Computed values

Compound; Case; Functional; Remark; Result
Cl-covered Si(110); reaction SiH3(g) + Cl* → SiH3Cl(g) (abstraction by a radical) at a surface Si atom, 1.25 nm² cell; HSE06-D3(BJ)//r²SCAN+rVV10 with a ωB97M-V cluster correction; "not checked against measurements; includes the strain of a crowded layer"; "adsorption energy before reaction (negative if bound) -0.16 eV; reaction energy (from the separated reactants to the separated products) -1.06 eV; reaction energy (from the separated reactants to the adsorbed products, before desorption) -1.38 eV; desorption energy of the gaseous product 0.33 eV"
clean Si(001)-2×1, with its top three layers of Ge; "reaction Si2H6(g) → SiH3* + SiH3* (dissociative adsorption; the two halves go to the two atoms of one dimer) at whichever two nearby dimer atoms give the lowest path (bare Ge and bare Ge), 2.36 nm² cell"; RPBE//r²SCAN+rVV10; not checked against measurements; "adsorption energy before reaction (negative if bound) 0.23 eV; reaction energy (from the separated reactants to the product) -0.96 eV"
α-cristobalite SiO2(101) with 4.9 F per nm²; etch step (*O)3SiF + CF4(g) → (*O)2SiF2 + *OCF3 (CF4 breaking the Si-O back bond), 1.63 nm² cell; HSE06-D3(BJ)//r²SCAN+rVV10; not checked against measurements; "adsorption energy before reaction (negative if bound) -0.14 eV; reaction energy (from the separated reactants to the product) 0.64 eV"